Computed values

When the breaking of the Ga-As bond in a cluster model of GaAs, Ga(OH)2(H2O)-AsH2, on reaction with H3PO4 in the aqueous phase (6 additional explicit H₂O, etchant at 1 mol L⁻¹, path starting with binding of the new group at the metal center) is calculated with r2SCAN-D4/SMD//B3LYP-D4 (remark: this method missed its lab check; in ωB97M-V/SMD it lies below a neighboring minimum, so is no barrier from that side; the vibrations don't confirm a saddle; includes the metal's uptake of water; the metal may hold too few waters), the relative Gibbs energy of TS3 (Ga-As scission, 25 °C, separated reactants = 0) is -7.1 kJ mol⁻¹.

When the aqueous acid hydrolysis with H3O⁺ of the Ge–O bond of GeF3–OSi(OH)3 (cluster model of Ge silicate) (3 extra explicit H2O, [etchant] = 1 M, associative pathway) is calculated with PBE0-D3(BJ)/SMD//B3LYP-D4 (remark: this method missed its lab check; in ωB97M-V/SMD it lies below a neighboring minimum, so is no barrier from that side), the relative Gibbs energy of the third transition state (hydrogen transfer, 25 °C, separated reactants = 0) is -2.0 kJ mol⁻¹.

We ran PBE0-D3(BJ)/SMD//B3LYP-D4 on the breaking of the In-P bond in a cluster model of InP, In(OH)2(H2O)-PH2, on reaction with HF in the aqueous phase (6 additional explicit H₂O, etchant at 1 mol L⁻¹, path starting with binding of the new group at the metal center) (remark: this method missed its lab check; no saddle was found, so a constrained structure stands in for it; includes the metal's uptake of water; the metal may hold too few waters) and found that its relative Gibbs energy of TS3 (In-P scission, 25 °C, separated reactants = 0) is 9.6 kJ mol⁻¹.

We ran PBE0-D3(BJ)/SMD//B3LYP-D4 on hydrolytic cleavage of the germanium–selenium bond of the GeSe model compound GeH2(OH)-SeGeH3 by H3O⁺ in aqueous acid (3 extra explicit H2O, [etchant] = 1 M, associative pathway) (remark: this method missed its lab check; in ωB97M-V/SMD it lies below a neighboring minimum, so is no barrier from that side; probably too high, as the hydronium must stay beside the bond) and found that its G_rel of the 3rd TS (Ge–Se bond scission with H transfer, T = 25 °C, zero at isolated reactants) is 70.6 kJ mol⁻¹.

When Si-H cleavage, SiH(GeH3)2-H cluster for SiGe, OH⁻ with N(CH3)4⁺, aqueous (associative mechanism, 3 additional explicit waters, preformed etchant complex at 1 mol/L) is calculated with ωB97M-V/C-PCM//B3LYP-D4 (remark: this method missed its lab check; in ωB97M-V/SMD it lies below a neighboring minimum, so is no barrier from that side), the relative Gibbs energy of the third transition state (hydrogen transfer, 25 °C, separated reactants = 0) is 39.7 kJ mol⁻¹.

We ran ωB97M-V/C-PCM//B3LYP-D4 on the aqueous cleavage of the Si-Si bond of Si(OH)3-SiH2CH3 (a cluster model of carbon-doped silicon) by F⁻ (3 extra explicit H2O, [etchant] = 1 M, associative pathway) (remark: this method missed its lab check; in ωB97M-V/SMD it lies below a neighboring minimum, so is no barrier from that side) and found that its relative Gibbs energy of the third transition state (hydrogen transfer, 25 °C, separated reactants = 0) is 37.9 kJ mol⁻¹.

We ran LC-ωPBE-D3(BJ)/SMD//B3LYP-D4 on the aqueous cleavage of the Sc-N bond of ScCl2(H2O)-NHSc(OH)2(H2O) (a cluster model of ScN) by H2O2 (keeping its O-O bond) (3 further explicit waters, etchant at 1 mol/L, a path on which the metal first binds the new group) (remark: this method missed its lab check; no saddle was found, so a constrained structure stands in for it; includes the metal's uptake of water; the metal may hold too few waters; forms with a further bridge, which can be much lower, were left out) and found that its relative Gibbs energy of TS3 (Sc-N scission, 25 °C, separated reactants = 0) is -39.9 kJ mol⁻¹.

When cleavage of the Zr–O bond of Zr(OSiH3)2(OH)–OSiH3, a molecular model of zirconium silicate, by HF together with H3O⁺ in water (1 M pre-complexed etchant, +3 explicit H2O, new metal-ligand bond forms first) is calculated with ωB97M-V/SMD//B3LYP-D4 (remark: this method missed its lab check; includes the metal's uptake of water; the metal may hold too few waters; forms with a further bridge, which can be much lower, were left out), the relative Gibbs energy of TS3 (Zr-O scission, 25 °C, separated reactants = 0) is -66.1 kJ mol⁻¹ and the relative free energy of the product complex (PC) at 25 °C, with the sum of the isolated reactants set to zero is -76.7 kJ mol⁻¹.

When the Si-O bond cleavage of Si(OH)F2-OH by aqueous HF together with H3PO4 (associative mechanism, 3 additional explicit waters, preformed etchant complex at 1 mol/L) is calculated with ωB97M-V/C-PCM//B3LYP-D4 (remark: this method missed its lab check; a structure keeps a stray imaginary mode), the relative Gibbs energy of TS3 (Si-O scission, 25 °C, separated reactants = 0) is 28.3 kJ mol⁻¹.

We ran ωB97M-V/SMD//B3LYP-D4 on In–P oxidation by H2O2(aq) in InP modeled as the In(OH)2(H2O)-PH2 cluster (multistep oxidation pathway, [etchant] = 1 M, without additional explicit water) (remark: this method missed its lab check; probably too high, as this functional overestimates saddles with a long O-O bond; includes the metal's uptake of water; the metal may hold too few waters) and found that its Gibbs free energy of TS3 relative to separated reactants, P-O formation with In-P and O-O cleavage and H transfer, at 25 °C is 129.6 kJ mol⁻¹.

When the aqueous cleavage of the Si-N bond of Si(SiH3)2(NH2)-NHSiH3 (a cluster model of silicon-rich nitride) by F⁻ (3 extra explicit H2O, [etchant] = 1 M, associative pathway) is calculated with LC-ωPBE-D3(BJ)/SMD//B3LYP-D4 (remark: this method missed its lab check; no saddle was found, so a constrained structure stands in for it), the relative Gibbs energy of TS3 (Si-N scission, 25 °C, separated reactants = 0) is 88.2 kJ mol⁻¹.

When the aqueous cleavage of the Si-N bond of Si(NH2)(OH)2-N(SiH3)2 (a cluster model of silicon nitride) by OH⁻ with N(CH3)4⁺ (3 further explicit waters, etchant at 1 mol/L, its parts already together, associative path) is calculated with ωB97M-V/C-PCM//B3LYP-D4 (remark: this method missed its lab check; in ωB97M-V/SMD it lies below a neighboring minimum, so is no barrier from that side), the relative Gibbs energy of the third transition state (hydrogen transfer, 25 °C, separated reactants = 0) is 2.7 kJ mol⁻¹.

We ran ωB97M-V/SMD//B3LYP-D4 on Si–N bond cleavage by aqueous OH⁻ in the silicon nitride cluster model SiF3-NHSi(NH2)3 (3 extra explicit H2O, [etchant] = 1 M, associative pathway) (remark: this method missed its lab check; in ωB97M-V/SMD it lies below a neighboring minimum, so is no barrier from that side) and found that its relative Gibbs energy of the third transition state (hydrogen transfer, 25 °C, separated reactants = 0) is -22.5 kJ mol⁻¹.

We ran LC-ωPBE-D3(BJ)/SMD//B3LYP-D4 on aqueous-phase Si–O bond breaking in the Si(OH)3-OB(OH)2 borosilicate-glass cluster model by HF and H3PO4 (associative mechanism, 3 additional explicit waters, preformed etchant complex at 1 mol/L) (remark: this method missed its lab check; in ωB97M-V/SMD it lies below a neighboring minimum, so is no barrier from that side) and found that its relative Gibbs energy of the third transition state (hydrogen transfer, 25 °C, separated reactants = 0) is 15.2 kJ mol⁻¹ and its Gibbs free energy change at 25 °C on going from the separated reactants to transition state 4 (breaking of the Si-O bond) is 24.7 kJ mol⁻¹.

When the aqueous cleavage of the Si-O bond of SiF3-OTi(OH)3 (a cluster model of a silicate of Ti) by H3PO4 (3 further explicit waters, etchant at 1 mol/L, associative path) is calculated with ωB97M-V/C-PCM//B3LYP-D4 (remark: this method missed its lab check; the vibrations don't confirm a saddle; includes the metal's uptake of water; the metal may hold too few waters; forms with a further bridge, which can be much lower, were left out), the relative Gibbs energy of TS3 (Si-O scission, 25 °C, separated reactants = 0) is 31.6 kJ mol⁻¹.

We ran PBE0-D3(BJ)/SMD//B3LYP-D4 on the Si(NH2)2(OH)-NHSiH3 + H3O⁺ acid hydrolysis reaction in water (Si–N cleavage, silicon nitride cluster model) (2 extra explicit H2O, [etchant] = 1 M, associative pathway) (remark: this method missed its lab check; in ωB97M-V/SMD it lies below a neighboring minimum, so is no barrier from that side) and found that its G(TS3, Si-O forming) − G(separated reactants) at 25 °C is -38.7 kJ mol⁻¹.

We ran ωB97M-V/SMD//B3LYP-D4 on Ga–Sb oxidation by Br2(aq) in GaSb modeled as the Ga(OH)2(H2O)-SbH2 cluster (reactants plus 3 explicit H2O, etchant conc. 1 M, multistep oxidative route) (remark: this method missed its lab check; in ωB97M-V/SMD it lies below a neighboring minimum, so is no barrier from that side; includes the metal's uptake of water; the metal may hold too few waters) and found that its relative Gibbs energy of TS3 (Ga-Sb scission, 25 °C, separated reactants = 0) is -201.9 kJ mol⁻¹.

When the cleavage of the Si–N bond of the silicon nitride cluster model Si(NHSiH3)F2-NHSiH3 by HF in aqueous solution (3 extra explicit H2O, [etchant] = 1 M, associative pathway) is calculated with ωB97M-V/C-PCM//B3LYP-D4 (remark: this method missed its lab check), the G(TS3, Si-O forming) − G(separated reactants) at 25 °C is 11.1 kJ mol⁻¹ and the relative free energy ΔG of the adduct INT3 at 25 °C with the separated reactants as reference is -0.8 kJ mol⁻¹.

When the aqueous cleavage of the Si-O bond of Si(OH)2F-OSi(OH)3 (a cluster model of SiO2) by water (1 further explicit water, in pure water, associative path) is calculated with r2SCAN-D4/SMD//B3LYP-D4 (remark: this method missed its lab check; in ωB97M-V/SMD it lies below a neighboring minimum, so is no barrier from that side), the relative Gibbs energy of TS3 (Si-O scission, 25 °C, separated reactants = 0) is 48.8 kJ mol⁻¹.

We ran r2SCAN-D4/SMD//B3LYP-D4 on Si-Si scission by F⁻(aq) (Si model cluster: SiH2F-SiH3) (3 extra explicit H2O, [etchant] = 1 M, associative pathway) (remark: this method missed its lab check; no saddle was found, so a constrained structure stands in for it) and found that its G(TS3, Si-O forming) − G(separated reactants) at 25 °C is 62.4 kJ mol⁻¹.

We ran ωB97M-V/C-PCM//B3LYP-D4 on the NH3-assisted SiH(OH)2-NHSiH3 + H2O reaction (aqueous Si–N cleavage, silicon nitride cluster model) (3 extra explicit H2O, [etchant] = 1 M, associative pathway) (remark: this method missed its lab check; in ωB97M-V/SMD it lies below a neighboring minimum, so is no barrier from that side) and found that its relative Gibbs energy of TS3 (Si-N scission, 25 °C, separated reactants = 0) is 26.6 kJ mol⁻¹.

We ran ωB97M-V/C-PCM//B3LYP-D4 on F⁻ attack on a SiH2(GeH3)-GeH3 cluster representing SiGe with Si–Ge bond rupture in aqueous medium (2 extra explicit H2O, [etchant] = 1 M, associative pathway) (remark: this method missed its lab check; no saddle was found, so a constrained structure stands in for it; a structure keeps a stray imaginary mode) and found that its G(TS3, Si-O forming) − G(separated reactants) at 25 °C is 47.4 kJ mol⁻¹.

When the Si-O bond-breaking reaction of the SiON model cluster Si(NH2)(OH)2-OSiH3 by acid hydrolysis with H3O⁺ as the aqueous etchant (3 extra explicit H2O, [etchant] = 1 M, associative pathway) is calculated with DLPNO-CCSD(T)/CBS//B3LYP-D4 plus ωB97M-V/SMD solvation (remark: this method missed its lab check), the relative Gibbs energy of the third transition state (hydrogen transfer, 25 °C, separated reactants = 0) is 13.4 kJ mol⁻¹.

We ran r2SCAN-D4/SMD//B3LYP-D4 on the breaking of the Si-N bond of the SiN_x model cluster Si(NHSiH3)(OH)2-NHSiH3 by the HF/H3O⁺ pair in water (associative mechanism, 3 additional explicit waters, preformed etchant complex at 1 mol/L) (remark: this method missed its lab check; no saddle was found, so a constrained structure stands in for it) and found that its relative Gibbs energy of TS3 (Si-N scission, 25 °C, separated reactants = 0) is -14.3 kJ mol⁻¹.